DFT results

Within DFT-r2SCAN, an O atom (bonded to 2 Ga and 1 Zn at 1.84 to 1.96 Å) in amorphous phase of In-Ga-Zn-O with 1:3:2 cation stoichiometry (melt-quench model no. 1, without defects) (remark: such values missed their lab check; a learned potential made the glass; the sign means little, as η is near 1) is found to have a ¹⁷O QCC (C_Q) of -2.49 MHz and a η (EFG) of 0.90.
Within HSE06 on r2SCAN geometries, an O atom (bonded to 1 In and 2 Ga; 3.73 Å from the defect) at an O vacancy (charge 0; the missing O was bonded to 1 In, 1 Ga and 2 Zn; nearest metals Ga at 1.5 Å, In at 1.9 Å, Zn at 2.4 Å, Zn at 2.5 Å and Zn at 3.6 Å) in low-density non-crystalline InGaZnO4 (mass density 5.24 g/cm³) (remark: such values missed their lab check; a learned potential made the glass) is found to have a ¹⁷O QCC (C_Q) of 3.48 MHz.
Within HSE06 on r2SCAN geometries, an O atom (bonded to 1 Ga and 3 Zn; 3.09 Å from the defect) at an O vacancy (charge 0; the missing O was bonded to 1 Ga and 3 Zn; nearest metals Zn at 1.5 Å, Ga at 1.7 Å, Zn at 1.8 Å, Zn at 2.5 Å and Ga at 3.3 Å) in gallium zinc oxide (amorphous, 1 Ga per 1 Zn) (remark: such values missed their lab check; a learned potential made the glass) is found to have a ¹⁷O QCC (C_Q) of -2.53 MHz.
Within HSE06 on r2SCAN geometries, an O atom (neighbours Zn at 1.92 Å (which has 4 O), Zn at 1.95 Å (4 O), In at 2.09 Å (6 O); 3.96 Å from the defect) at an O vacancy (charge 0; the missing O was bonded to 2 In and 2 Zn; nearest metals In at 1.5 Å, Zn at 1.9 Å, In at 2.6 Å, Zn at 3.0 Å and Zn at 3.0 Å) in indium zinc oxide (amorphous, 1 In per 2 Zn) (remark: such values missed their lab check; a learned potential made the glass) is found to have a ¹⁷O QCC (C_Q) of 5.71 MHz and a η (EFG) of 0.73.
Within LAK on r2SCAN geometries, an O atom (bonded to 1 In and 3 Zn; 3.87 Å from the defect) at interstitial H (charge -1; as a hydroxyl; nearest metals Ga at 2.4 Å, Zn at 2.5 Å, Zn at 2.6 Å, Ga at 2.8 Å and Ga at 3.0 Å) in amorphous In-Ga-Zn oxide (In:Ga:Zn = 1:1:4) (remark: such values missed their lab check; a learned potential made the glass; it may ionize in a larger cell; metals trap two of the electrons, and in HSE06 such forms are almost never as stable as charge +1) is found to have a ¹⁷O QCC (C_Q) of 1.66 MHz.
Within LAK on r2SCAN geometries, an O atom (bonded to 2 Ga and 1 Zn; 3.28 Å from the defect) at an O vacancy holding one H (charge -1; as H on metal; the missing O was bonded to 2 Ga and 1 Zn; nearest metals Ga at 1.2 Å, Ga at 1.8 Å, Zn at 2.5 Å, Ga at 3.3 Å and Ga at 3.3 Å) in amorphous Ga-Zn oxide (Ga:Zn = 5:1) (remark: such values missed their lab check; a learned potential made the glass; metals trap two of the electrons, and in HSE06 such forms are almost never as stable as charge +1) is found to have a ¹⁷O QCC (C_Q) of 5.46 MHz.
An O atom (bonded to 3 Ga; 2.65 Å from the defect) at interstitial H (charge -1; as H on metal; nearest metals Ga at 1.6 Å, Ga at 2.0 Å, Ga at 2.7 Å, Ga at 2.8 Å and Ga at 3.2 Å) in amorphous-phase Ga2O3 was studied in LAK on r2SCAN geometries (remark: such values missed their lab check; a learned potential made the glass; usually not the lowest form at this charge), where its ¹⁷O QCC (C_Q) equals 5.14 MHz.
Within LAK on r2SCAN geometries, an O atom (bonded to 3 Ga; 3.00 Å from the defect) at an O vacancy holding one H (charge +1; as H on metal; the missing O was bonded to 3 Ga; nearest metals Ga at 2.0 Å, Ga at 2.2 Å, Ga at 2.7 Å, Ga at 3.0 Å and Ga at 3.3 Å) in indium gallium oxide (amorphous, 1 In per 5 Ga) (remark: such values missed their lab check; a learned potential made the glass; includes a lasting rearrangement of the glass) is found to have a ¹⁷O QCC (C_Q) of 5.12 MHz.
An O atom (bonded to 2 In and 1 Ga; 2.87 Å from the defect) at an O vacancy (charge 0; the missing O was bonded to 1 In and 2 Ga; nearest metals Ga at 1.6 Å, In at 1.7 Å, Ga at 2.4 Å, Zn at 2.6 Å and In at 3.4 Å) in amorphous phase of In-Ga-Zn-O with 3:1:1 cation stoichiometry was studied in DFT-r2SCAN (remark: such values missed their lab check; a learned potential made the glass), where its ¹⁷O QCC (C_Q) equals 4.45 MHz and its η (EFG) equals 0.73.
Within LAK on r2SCAN geometries, an O atom (bonded to 3 In and 1 Zn; 3.29 Å from the defect) at an O vacancy holding one H (charge -1; as H on metal; the missing O was bonded to 3 In and 1 Zn; nearest metals Zn at 1.8 Å, In at 1.8 Å, In at 2.2 Å, Zn at 2.9 Å and In at 3.2 Å) in indium zinc oxide (amorphous, 2 In per 1 Zn) (remark: such values missed their lab check; a learned potential made the glass; it may ionize in a larger cell; metals trap two of the electrons, and in HSE06 such forms are almost never as stable as charge +1) is found to have a ¹⁷O QCC (C_Q) of -1.03 MHz.
Within LAK on r2SCAN geometries, an O atom (bonded to 1 In, 1 Ga and 2 Zn at 1.81 to 2.19 Å) in amorphous phase of In-Ga-Zn-O with 1:1:2 cation stoichiometry (melt-quench model no. 1, without defects) (remark: such values missed their lab check; a learned potential made the glass) is found to have a ¹⁷O QCC (C_Q) of -2.01 MHz.
Within DFT-r2SCAN, an O atom (bonded to 1 In and 2 Ga at 1.83 to 2.16 Å) (the higher in coupling of 2 such) in amorphous In-Ga-Zn oxide (In:Ga:Zn = 1:4:1) (defect-free, quenched sample 1) (remark: such values missed their lab check; a learned potential made the glass) is found to have a ¹⁷O QCC (C_Q) of 5.41 MHz and a η (EFG) of 0.32.
Within HSE06 on r2SCAN geometries, an O atom (bonded to 2 In and 1 Ga; 3.71 Å from the defect) at interstitial H (charge +1; as a hydroxyl; nearest metals Ga at 2.4 Å, In at 2.5 Å, Ga at 2.5 Å, Zn at 2.6 Å and Ga at 2.9 Å) in amorphous phase of In-Ga-Zn-O with 2:2:1 cation stoichiometry (remark: such values missed their lab check; a learned potential made the glass) is found to have a ¹⁷O QCC (C_Q) of 5.32 MHz.
An O atom (of a hydroxyl; neighbours Ga at 1.92 Å (which has 5 O), Zn at 2.07 Å (4 O), In at 2.52 Å (5 O); H at 0.992 Å; 0.99 Å from the defect) at interstitial H (charge +1; as a hydroxyl; nearest metals Zn at 2.3 Å, Ga at 2.4 Å, Zn at 2.7 Å, In at 2.8 Å and Ga at 2.9 Å) in amorphous In-Ga-Zn oxide (In:Ga:Zn = 3:1:2) was studied in DFT-r2SCAN (remark: such values missed their lab check; a learned potential made the glass), where its ¹⁷O QCC (C_Q) equals -5.08 MHz and its η (EFG) equals 0.52.
Within DFT-r2SCAN, an O atom (neighbours Zn at 1.82 Å (which has 3 O), In at 2.11 Å (6 O), In at 2.21 Å (5 O), In at 2.36 Å (5 O); 2.58 Å from the defect) at an O vacancy holding two H (charge 0; as two H on metals; the missing O was bonded to 3 In and 1 Zn; nearest metals In at 2.0 Å, In at 2.2 Å, In at 2.3 Å, Zn at 3.1 Å and Ga at 3.6 Å) in amorphous phase of In-Ga-Zn-O with 2:1:1 cation stoichiometry (remark: such values missed their lab check; a learned potential made the glass; the sign means little, as η is near 1) is found to have a ¹⁷O QCC (C_Q) of 1.51 MHz and a η (EFG) of 0.88.
Within HSE06 on r2SCAN geometries, an O atom (bonded to 4 In at 2.09 to 2.25 Å) in indium zinc oxide (amorphous, 1 In per 1 Zn) (melt-quench model no. 4, without defects) (remark: such values missed their lab check; a learned potential made the glass; the sign means little, as η is near 1) is found to have a ¹⁷O QCC (C_Q) of 2.02 MHz.